{"formula": "ordered WS₁.₅Se₀.₅", "sg": "Pc, No. 7", "case": "2D sheet, thickness of 2 layers", "xc": "vdW-DF3-opt2", "remark": "doubtful", "ionization potential [eV]": 5.06}